Calculated properties

gas-phase reaction SnH2 → SnH + H by PBE0-D3(BJ) -> Sn-L bond length in the reactant (L = leaving ligand, bound through H) 1.774 Å, total WMBO to the leaving ligand 0.97, k_rel (relaxed force constant) of the bond undergoing dissociation 176 N/m, q_Bader(LG), reactant (LG = leaving group) -0.42 e, De to unrelaxed fragments 269 kJ/mol
quartz (SiO₂) (P3₂21, no. 154), oxygen divacancy, charge -1, spin 1/2, about C2 symmetry, nucleus: Si with 2 O at 1.68 Å and 2 Si at 2.53 Å, with the most spin by PBEsol on HSE06 geometries -> net unpaired spin inside the atomic Voronoi polyhedron 0.322 electrons
3C-SiC (F-43m), Sb on Si's site, charge +1, no free-carrier scattering, 1e20 defects/cm³ by PBEsol (partly with r2SCAN force constants) + T-matrix and Boltzmann transport (remark: the same calculation in r2SCAN missed its lab check on dopants that give free carriers; the defect's scattering is probably a little low; may not be converged in the phonon mesh; from a small supercell, whose images affect the defect strongly) -> suppression of the phonon thermal conductivity at 300 K 60 %, increase in thermal resistivity at 300 K 3.1 m K/kW
cubic Sc2O3 (Ia-3), interstitial H, charge -1, atom: Sc with 6 O at 2.07 to 2.26 Å and 1 H at 2.10 Å, 2.1 Å from the defect by DFT-r2SCAN -> ground-state Bader charge of Sc 2.06 e, defect-induced change in the Bader charge on scandium -0.01 e
3.0×10²¹ cm⁻³ P-doped SiC (polytype 4H, P63mc, C-site dopant fraction 6.25%), neutral dopants periodically arranged on hexagonal sites (4 Si neighbors, symmetry 3m), undoped lattice constants from r2SCAN, SOC omitted by TASK on r2SCAN geometries (remark: not checked against measurements; another form is close in energy, and other methods may prefer it; its carriers are neither clearly free nor bound) -> calculated centre of gravity of the impurity band in the band gap above the top of the valence band 2.22 eV, calculated bottom of the impurity band in the band gap, measured from the valence band maximum 1.07 eV, calculated in-gap impurity band maximum above the valence band edge 2.82 eV, in-gap impurity band filling 50 %, P character of the in-gap impurity band 9 %, weight on the first coordination shell of P of the impurity band (IB) within the bandgap 32 %
amorphous In-Ga-Zn oxide (In:Ga:Zn = 2:1:1), O atom (bonded to 3 In and 1 Zn at 1.92 to 2.28 Å), defect-free, quenched sample 1 by DFT-r2SCAN (remark: such values missed their lab check; a learned potential made the glass) -> NQCC C_Q for ¹⁷O 1.78 MHz, η (EFG) 0.56
the reaction CH3C* → CH3* + C* on Si-terminated MnP-type RhSi(011) (axes b < a < c) by rev-vdW-DF2 (remark: this method missed its lab check) -> activation energy from the adsorbed reactant 1.82 eV
aqueous-phase ligand substitution [BiF₂(H₂O)₅]⁺ + F⁻ → [BiF₃(H₂O)₂] + 3 H₂O by PBE0-D3(BJ)/SMD//B3LYP-D4 with no outer waters (remark: the same calculation in ωB97M-V/SMD missed its lab check; the method's mean absolute error on like measurements is 8.8 log units) -> log10 of the stability constant at 25 °C 20.1
gas-phase dissociative electron attachment e⁻ + Ti(C5Me5)(OMe)3 → Ti(OMe)3⁻ + C5Me5 by PBE0-D3(BJ)//ωB97X-D3(BJ) (remark: not checked against measurements) -> 0 K thermochemical threshold energy 2.91 eV
hydroxylated β-Ga₂O₃(010) (terminal OH: 5.8 nm⁻², bridging OH: 5.8 nm⁻²) after 11.6 OH → F substitutions per nm², periodic surface cell, 1.37 nm² in area by rev-vdW-DF2//r2SCAN+rVV10 (remark: a rebuilt layer, which a real surface needn't reach) -> vacuum-level shift ΔE_vac from the unmodified surface, with the slab-interior potential as reference 2.65 eV
MeNH2 adsorbed on hydroxylated α-Al2O3(0001), with 15.3 bridging OH per nm², molecular adsorption, coverage 0.73 nm⁻² by r2SCAN+rVV10 -> surface preparation energy (distortion to the adsorption geometry) 0.05 eV, adsorbate contribution to the deformation energy 0.01 eV, E_int between the deformed adsorbate and surface -0.63 eV, Ec^nl contribution to E_ads -0.16 eV
clean Cu(111) surface, reaction Hf(NMe2)4 → C8H23HfN4* + H* (by C-H scission; Hf(NMe2)4 = tetrakis(dimethylamido)hafnium) at a full inhibitor layer of methanethiol (bound by MeSH → CH3S* + ½ H2; 6.1 per nm²), 1.48 nm² of surface per supercell by r2SCAN+rVV10 (remark: not checked against measurements; other bonds change too; the inhibitors move aside, over an unknown barrier) -> ΔEr for forming the adsorbed products from the non-interacting reactants 0.27 eV